crystal; case; functional; remark; result
amorphous HfO2 with 6.7 OH per nm²; "surface O atom (bonded to H and 2 Hf, and to Zr of the adsorbate; 2.2 Å below the adsorbate-free surface's top heavy atom) beside intact adsorbed ZrCl4, coverage 0.84 per nm²"; r²SCAN+rVV10; "one small patch, and a learned potential made the glass; a bond of the surface opens"; "length of the O–H bond 0.97 Å; shortest O–Hf bond 2.24 Å; maximum bond distance r_max(O–Hf) 2.35 Å; d(O–Zr_ads) 2.24 Å"
two-atom system of uncharged P and Pb in free space; lowest electronic state found, head-on collision, by centre-of-mass energy; scalar-relativistic r²SCAN; "not checked against measurements; lacks spin-orbit coupling, which matters here"; "r_min at 1 eV 1.846 Å; r_min at 3 eV 1.763 Å; r_min at 10 eV 1.595 Å; r_min at 30 eV 1.371 Å; r_min at 100 eV 1.087 Å"
ZrO2 with the monoclinic P21/c crystal structure; clamped to the polar phase's (001) plane at -1% biaxial strain, in its own lowest orientation; r²SCAN+rVV10; -; "effective number of nearest neighbors of Zr 6.7; d_mean(Zr), bond length 2.133 Å; effective number of nearest neighbors of O 3.4; d_mean(O), bond length 2.132 Å"
OH adsorbed on bare θ-TaN(0001), ending in Ta; coverage 1.12 per nm², intact; r²SCAN+rVV10; "the surface is metastable, as it has a lower form; at best metastable, as a reacted form is lower in r2SCAN+rVV10"; "min. d(O–Ta), adsorbate O to surface Ta 2.16 Å; largest change in d(O–H) from the free to the adsorbed molecule -0.009 Å"
O vacancy with two H inside, in non-crystalline Ga2O3; mean over sites; DD-PBE0; "a learned potential made the glass; not checked against measurements"; "min. single-hop barrier (2 metal-bound H → H2, charge 0) 1.49 eV; min. hopping barrier (single hop), H moving among metals, charge state 0 0.88 eV; minimum elementary-step reaction barrier from two metal-coordinated H to one metal-coordinated H plus a hydroxyl (defect charge 0) 1.45 eV"
amorphous SiO2 after drying, with exposed, strained Si and a free OH coverage of 1.4 per nm²; reaction Ge2H6 → GeH3* + GeH3* (opening one of the surface's Si-O bonds), 1.45 nm² cell; rev-vdW-DF2//r²SCAN+rVV10; "not checked against measurements; one patch of a glass that a learned potential made; the slab has a lower form"; energy change of reaction from isolated reactants to adsorbed products -0.50 eV
two-atom system of uncharged Ta and Ir in free space; lowest electronic state found, spin-unrestricted; scalar-relativistic r²SCAN; -; "total spin squared ⟨S²⟩ at an interatomic distance of 0.45 Å 2.01; total spin squared ⟨S²⟩ at an interatomic distance of 0.5 Å 0.00; total spin squared ⟨S²⟩ at an interatomic distance of 0.6 Å 2.07; total spin squared ⟨S²⟩ at an interatomic distance of 0.7 Å 6.00; total spin squared ⟨S²⟩ at an interatomic distance of 0.8 Å 2.59; total spin squared ⟨S²⟩ at an interatomic distance of 0.9 Å 2.26"
bare amorphous InGaZnO4; "Si atom (in C6H15O3Si; bonded to 3 O, and to O of the surface) of reacted Si(OEt)4 (split into C6H15O3Si (on O and Zn) and C2H5O (on Zn)), coverage 0.86 per nm²"; r²SCAN ΔSCF on r²SCAN+rVV10 geometries; "not checked against measurements; one small patch, and a learned potential made the glass; other products may be lower"; "core-level Si 2p3/2 binding-energy shift (relative to Si bonded to 4 O in gaseous Si(OEt)4) 0.75 eV; initial-state part of the Si 2p3/2 shift (relative to Si bonded to 4 O in gaseous Si(OEt)4) 1.85 eV; final-state (screening) part of the Si 2p3/2 shift (relative to Si bonded to 4 O in gaseous Si(OEt)4) -1.10 eV"